First-principles data

| crystal | system | theory | remark | ordinary R$_{H}$ (B ∥ a, B → 0, 295 K) [×10⁻¹⁰ m³/C] | low-field ordinary Hall coefficient R$_{H}$ at 295 K for B ∥ c [×10⁻¹⁰ m³/C] | direction-averaged ordinary low-field Hall coefficient R$_{H}$ at 295 K (negative for electrons) [×10⁻¹⁰ m³/C] |
|---|---|---|---|---|---|---|
| beta-dimolybdenum nitride | r2SCAN structure | HSE06 + Boltzmann transport with a constant relaxation time | the same calculation in r2SCAN missed its lab check on Hall coefficients for a constant mean free path; the lattice has imaginary phonons at 295 K in one or more functionals | -1.00 | -1.26 | -1.09 |